Simulation summary

compound & symmetry & system & functional & remark & result \\
\hline
interstitial hydrogen in amorphous indium zinc oxide (In:Zn = 1:3) & - & 153-atom model no. 2 & DFT (r2SCAN) & a learned potential made the glass; not checked against measurements & mean ΔE over all O sites (reference: most stable form found), charge +1 1.00 eV; SD of the energy over all O sites, q = +1 0.39 eV \\
interstitial hydrogen in amorphous gallium zinc oxide (Ga:Zn = 1:2) & - & - & HISS & a learned potential made the glass; not checked against measurements; some of its traps are shallow in r2SCAN, and may ionise in a larger cell & σ[ε(+1/-1)], site-to-site 0.16 eV; std. dev. of ε(+1/-1) across sites, each charge state taken after any hop to lower energy 0.18 eV \\
an isolated pair of neutral S and Cu atoms & - & lowest electronic state found, positive if the Cu end is positive & scalar-relativistic r2SCAN & - & net electric dipole at a pair distance of 1.1 Å 1.27 D; net electric dipole at a pair distance of 1.2 Å 1.74 D; net electric dipole at a pair distance of 1.3 Å 2.14 D; net electric dipole at a pair distance of 1.4 Å 2.47 D; net electric dipole at a pair distance of 1.5 Å 2.77 D; net electric dipole at a pair distance of 1.6 Å 3.04 D \\
clean Cu(111) surface & - & one impact of a neutral 50 eV Ar atom, incidence along the surface normal, impact parameters of 0.71 Å and 1.90 Å with respect to two first-layer Cu atoms, surface temperature 0 K, depth counted downward from the top host atom & r2SCAN molecular dynamics & one trajectory, not a mean & instantaneous projectile kinetic energy (t = 24.3 fs) 14.33 eV; instantaneous projectile kinetic energy (t = 33.5 fs) 5.79 eV; instantaneous projectile kinetic energy (t = 62.9 fs) 4.59 eV; instantaneous projectile kinetic energy (t = 77.8 fs) 4.91 eV; instantaneous projectile kinetic energy (t = 91.1 fs) 4.97 eV; instantaneous projectile kinetic energy (t = 117.7 fs) 4.96 eV \\
zinc-blende CdS & - & Cl substitutional on S, chemical potentials referenced to the elemental phases & rev-vdW-DF2 with HSE06 band edges & not checked against measurements & E$_{form}$ (E$_{F}$ at midgap) -0.85 eV; stable charge state q at midgap E$_{F}$ 1 e \\
HF adsorbed on Rh(211) & - & - & optB88-vdW//rev-vdW-DF2 & the same calculation in rev-vdW-DF2 missed its lab check & adsorption energy E$_{ads}$ (negative = bound) -0.35 eV \\
amorphous SiO$_{2}$ with 4.1 OH/nm² & - & band of the O-H stretch of hydrogen-bonded OH bonded to Si (the 2nd highest in wavenumber of 3 such; one mode per cell) at the reacting site after the step O-H* + SiMe2(NMe2)2 → O-SiMe(NMe2)2* + CH4, 1.5 nm² per periodic cell & rev-vdW-DF2 & such values missed their lab check in r2SCAN+rVV10; one small patch, and a learned potential made the glass; the product may have lower forms & harm. freq. 3189 cm⁻¹ \\
solid Ru(C4H6)(CO)3 (C4H6 has SMILES C=CC=C) & - & molecular crystal, space group Pnma, 4 formula units per primitive cell, hypothetical packing copied from the Fe analogue & rev-vdW-DF2 & this method missed its lab check on differences between like compounds & zero-point energy difference (gas − solid) -2.9 kJ/mol \\
dissociative ionization of gaseous (CF$_{3}$)$_{2}$CHOH by electron impact to give CF$_{3}$CHCF$_{3}$ + OH⁺ + 2 e⁻ & - & parent molecule: hexafluoroisopropanol & PBE0-D3(BJ)//ωB97X-D3(BJ) & - & thermochemical threshold E$_{th}$(0 K) 16.86 eV \\
ZnInGaO4 & R3m & interstitial W, in the growth that favours it most, with chemical potentials relative to the elements of -0.36 eV for W & r2SCAN with HSE06 band edges & a lower state may be missing; the guest may have taken a host atom's site; an unsure finite-size correction; not checked against measurements & E$_{f}$(q = +6, E$_{F}$ = E$_{VBM}$) -10.22 eV; E$_{f}$(q = +4, E$_{F}$ = E$_{VBM}$) -6.12 eV \\
rutile-phase TiO$_{2}$ containing 2 Al in place of Ti and 1 vacant O site per 8 formula units & - & most stable configuration found, (001)-oriented film, -1% in-plane biaxial strain, Cm symmetry, axes of the ideal rutile cell, a ≤ b & DFT (PBEsol) & the same calculation in PBEsol on the r2SCAN+rVV10 structure missed its lab check & electronic contribution to the permittivity along a 5.59; ε$_{∞}$ (E ∥ b) 5.59; optical permittivity ε$_{∞}$ along c 6.48 \\
SiO$_{2}$/Si(001) & - & Si atom (bonded to 3 O at 1.60 to 1.61 Å and 1 Cl at 2.02 Å; bonded to the added Cl; 3.8 Å into the amorphous SiO2 from the interface) at an O dangling bond (backed by one Si) with Cl in place of the O (charge 0; 4.0 Å into the amorphous SiO2 from the interface) in a stack & HSE06 ΔSCF & atoms' shifts narrowly missed their lab check; one small model of the interface; the frozen core made Si's shifts 12% too large in test molecules; includes this model's interface dipole & ΔE$_{B}$(Si 2p) referenced to the mean E$_{B}$ inside the Si without the defect 4.04 eV \\
precomplex for the vapor-phase addition of MoCl$_{5}$ to cyclic NHSiH$_{2}$NHSiH$_{2}$ forming Mo(NHSiH$_{2}$NHSiH$_{2}$Cl)Cl$_{4}$ & - & doublet; second reactant: a molecular model of a silazane ring of two Si; surface modeled: silicon nitride & ωB97X-D3(BJ) & - & Hirshfeld charge of the first reactant fragment -0.10 e; α minus β electron population on the first reactant's atoms 0.99 \\
isolated Br⁰–Zr⁰ atom pair & - & lowest unrestricted SCF solution located & scalar-relativistic r2SCAN & - & number of unpaired electrons (n$_{α}$ − n$_{β}$) at r = 0.7 Å 1; number of unpaired electrons (n$_{α}$ − n$_{β}$) at r = 0.8 Å 1; number of unpaired electrons (n$_{α}$ − n$_{β}$) at r = 0.9 Å 1; number of unpaired electrons (n$_{α}$ − n$_{β}$) at r = 1 Å 1; number of unpaired electrons (n$_{α}$ − n$_{β}$) at r = 1.1 Å 1; number of unpaired electrons (n$_{α}$ − n$_{β}$) at r = 1.2 Å 3 \\
gaseous HNEt2 & - & name: diethylamine & ωB97M-V without VV10//ωB97X-D3(BJ) & - & dipole moment 0.91 D; static electronic polarizability (α$_{xx}$ + α$_{yy}$ + α$_{zz}$)/3 9.52 Å³ \\
surface decomposition of SiF$_{2}$I* to SiF$_{2}$* + I* on the Si termination of NiSi$_{2}$(111) & - & - & harmonic transition-state theory on rev-vdW-DF2 & this method missed its lab check on barriers & lg(k$_{fwd}$/s⁻¹) at 200 °C 6.0; lg(k$_{fwd}$/s⁻¹) at 300 °C 7.2; lg(k$_{fwd}$/s⁻¹) at 400 °C 7.9; 300 °C reverse rate constant per site at unit coverages, log10(k/s⁻¹) 7.2 \\
interface between two Si-terminated fluorite CoSi$_{2}$(111) slabs with 8.2 interfacial N atoms per nm² & - & listed bottom first, close-packed rows parallel across the junction, the two leads twinned & PBEsol + Landauer transport & the same calculation in r2SCAN missed its lab check on sharp joins of pure metals; an idealized interface; may not be converged; a lower structure may exist & area-specific resistance 6.07 fΩ m²; ⟨R⟩, average electron reflection probability 83.5 %; Landauer–Büttiker conductance per unit area 0.1376 ×10¹⁵ S/m² \\
C–Si bond cleavage in chemisorbed SiC, leaving C and Si adatoms on Mo(110) & - & - & RPBE//rev-vdW-DF2 & - & E$_{TS}$ − E$_{IS}$, with the adsorbed reactant as initial state 0.30 eV \\
amorphous HfO2 with 6.7 OH per nm² & - & Hf atom (bonded to 3 N and 5 C, and to O of the surface) of intact adsorbed HfCp(NMe2)3, coverage 0.84 per nm² & r2SCAN ΔSCF on r2SCAN+rVV10 geometries & its lab check passed, but had no case like this; one small patch, and a learned potential made the glass; at best metastable, as a reacted form is lower; a bond of the surface opens; less sure for a transition metal in a compound & ΔE$_{B}$(Hf 4f7/2) relative to the substrate line 0.08 eV; initial-state contribution to the Hf 4f7/2 core-level shift relative to the substrate peak 0.17 eV; final-state (screening) contribution to the Hf 4f7/2 binding energy shift from the substrate line -0.09 eV \\
NH$_{2}$NH* on Ru(0001) with C5H5 preadsorbed at 1.3 nm⁻² & - & slab cell with a surface area of 1.59 nm² & rev-vdW-DF2 & this method missed its lab check on clean surfaces; the clean surface's cell may differ in width & adsorption energy difference from the bare surface (positive if weaker) 0.24 eV \\
the gas-phase dissociative electron attachment e⁻ + NHBr → NBr + H⁻ & - & - & CCSD(T)//ωB97X-D3(BJ) & not checked against measurements & thermochemical threshold E$_{th}$(0 K) 2.68 eV \\
hydroxylated α-Al$_{2}$O$_{3}$(0001) (15.3 bridging OH/nm²) & - & band of the bend of OH bonded to two Al (the highest in wavenumber of 3 such; 8 modes per cell) at the reacting site before the step O-H* + MoOCl4 → O-MoOCl3* + HCl, 1.4 nm² per periodic cell & r2SCAN+rVV10 & such values missed their lab check in r2SCAN+rVV10; less sure, as it couples to atoms that were held & intensity-weighted average harmonic wavenumber 917 cm⁻¹; harmonic frequency of the deuterated isotopologue (D replacing H) 692 cm⁻¹ \\
breaking of a residual Si–Cl bond in SiO$_{2}$ (modeled as a Si(OSiH$_{3}$)$_{2}$(OH)-Cl cluster) by HF$_{2}$⁻ in water & - & 1 M etchant, +3 explicit H2O, direct reaction, no adduct formed & B3LYP-D4/C-PCM & this method missed its lab check & free-energy increase ΔG at 25 °C between the two states identified by ωB97M-V as setting the barrier 48.5 kJ/mol \\
Mo((CH3)3CN)2(N(CH3)2)2 adsorbed on Si-terminated hexagonal MoSi2(10-11) & - & - & detailed balance with unit sticking on optB88-vdW//rev-vdW-DF2 & the same calculation in rev-vdW-DF2 missed its lab check on binding energies; some starts fell apart, so it may be short-lived & log10 of the desorption rate constant in s⁻¹ at 200 °C -0.1; log10 of the desorption rate constant in s⁻¹ at 300 °C 4.1; log10 of the desorption rate constant in s⁻¹ at 400 °C 7.0 \\
the reaction CHCHCH* → C2H2* + CH* on Si-terminated IrSi(011) (axes b < a < c) & - & - & harmonic transition-state theory on rev-vdW-DF2 & this method missed its lab check on barriers & lg(k$_{fwd}$/s⁻¹) at 200 °C -5.7; lg(k$_{fwd}$/s⁻¹) at 300 °C -2.5; lg(k$_{fwd}$/s⁻¹) at 400 °C -0.2; 300 °C reverse rate constant per site at unit coverages, log10(k/s⁻¹) 7.7 \\
W_6/ML-MoS$_{2}$ (ML = monolayer) & - & adsorbed without reacting with the surface & r2SCAN+rVV10 & this method missed its lab check; rests on an intact structure that is metastable against reacting with the surface & energy of the heaped or upright form less the flat-lying form -3.32 eV \\
beta-Ga$_{2}$O$_{3}$ & No. 12 & O self-interstitial, charge +1, spin 1/2, about C1 symmetry, nucleus: Ga with 4 O at 1.83 to 1.88 Å, 2.84 Å from the atom with the most spin & r2SCAN on HSE06 geometries & the isotropic part lacks core polarization; in a test radical the isotropic part was over 25% off the all-electron value & A$_{iso}$(⁶⁹Ga) -7.69 MHz; axial hyperfine coupling constant b of ⁶⁹Ga (with A∥ = a + 2b) 0.25 MHz \\
third transition state in the aqueous cleavage of the Si-Si bond of Si(OH)-Si at a corner of a ten-atom cage cut from silicon and capped with H, as on a (111) face (a cluster model of silicon) by F⁻ & - & 3 further explicit waters, etchant at 1 mol/L, associative path; at this point: H transfer & ωB97M-V/SMD//B3LYP-D4 & - & IAO charge on the central Si atom 1.14 e; IAO partial charge of the leaving silicon atom -0.16 e \\
gas-phase reaction Cu(iPr-amd) → CuH + CH3CH(CH3)NC(CH3)NC(CH3)CH3 & - & iPr-amd: N,N'-diisopropylacetamidinate & optB88-vdW//PBE0-D3(BJ) & the same calculation in ωB97M-V missed its lab check on main-group barriers; the saddle lies below the separated products & ΔH‡ at 298 K for one step 33.2 kJ/mol \\
W$_{5}$Si$_{3}$ & No. 140 & 0.2 at.% Si-rich & RPBE + dilute-defect thermodynamics & the same calculation in r2SCAN missed its lab check on diffusion in compounds & total effective activation energy (vacancy formation plus migration) for diffusion perpendicular to the c axis by W vacancies at 300 °C 4.23 eV; Q$_{eff}$ (E$_{f}$ + E$_{m}$) for diffusion via Si interstitials, ⊥ c, 300 °C 5.68 eV \\
GaN & - & Na substitutional on Ga, charge -1, spin 1/2, about Cs symmetry, nucleus: Ga with 4 N at 1.93 to 1.94 Å, 1.94 Å from the atom with the most spin, mean of 2 alike & PBEsol on HSE06 geometries & - & ⁶⁹Ga quadrupole coupling constant 10.9 MHz; spin-up minus spin-down electron count in the atom's Voronoi cell -0.002 electrons \\
AlB2-type TaB$_{2}$ & No. 191 & DFT-r2SCAN optimised crystal structure & LAK + Boltzmann transport with a constant mean free path & not checked against measurements & orbital contribution to the transverse MR ratio (3-axis avg., B·λ = 100 T·nm) 1.2 %; orbital contribution to the transverse MR ratio (3-axis avg., B·λ = 1000 T·nm) 25 %; orbital contribution to the longitudinal magnetoresistance at Bλ = 100 T nm, averaged over x, y and z 0.50 %; orbital contribution to the longitudinal magnetoresistance at Bλ = 1000 T nm, averaged over x, y and z 13 % \\